- Mg$_{2}$Hg$_{2}$Se$_{3}$Te in P3m1, trigonal, ε$_{biax}$ = +2% in the (0001) plane: DFT-PBEsol average volume per atom 30 Å³/atom
- Na$_{2}$Rb$_{2}$SSe in P4mm, tetragonal: AK13 (remark: doubtful) m$_{h}$* (harmonic average over directions) 2.990 m0
- LuInGa$_{2}$N$_{4}$ in I$\bar{4}$, tetragonal: DFT-r2SCAN lowest ω$_{opt}$(Γ) (< 0 if imaginary) 135.8 cm⁻¹, average high-frequency dielectric constant 6.183, directionally averaged long-wavelength refractive index 2.487, refractive index difference n$_{e}$ − n$_{o}$ -0.037
- InGa$_{3}$S$_{4}$Te$_{2}$ in P1, triclinic: DFT-r2SCAN m$_{e}$* 0.26 m0
- Bi$_{2}$S$_{2}$ICl in Pm, monoclinic: HSEsol calculated band-gap energy 2.2 eV
- CsNaO$_{2}$Cl in Cm, monoclinic: WC calculated band-gap energy 0.0 eV
- CuGe$_{2}$Bi$_{3}$ in Imm2, orthorhombic: DFT-r2SCAN theoretical density 7.493 g cm⁻³, average nearest-neighbor distance ⟨d$_{NN}$⟩ 2.654 Å, unit-cell edge length a 4.459 Å, b 13.25 Å, length of lattice vector c 6.271 Å, avg. NN distance at the Bi site (4 neighbors) 2.722 Å
- TaZr$_{2}$TiN$_{4}$ in Pmm2, orthorhombic: DFT-PBEsol lowest ω$_{opt}$(Γ) (< 0 if imaginary) 121.5 cm⁻¹
- La6As3P in Cm: MACE-MPA-0 (machine-learned potential) average volume per atom 33 Å³/atom
- HfRuCoAl in F$\bar{4}$3m, cubic: PET-OMat-S (machine-learned potential) bulk modulus K 185 GPa
- LiFeF$_{4}$ in Cmmm, orthorhombic, uniaxially strained by +1.6% along [100], zero transverse strain: DFT-HSE06 largest normal-mode wavenumber at the simulation cell's Brillouin-zone center 536.9 cm⁻¹, maximum local spin moment 4.231 μ_B, strain energy per atom 1.475 meV per atom, applied uniaxial stress (σ > 0 for tension) 2.599 GPa
- Cd2Zn3S4Se in R3m: DFT-r2SCAN average volume per atom 22 Å³/atom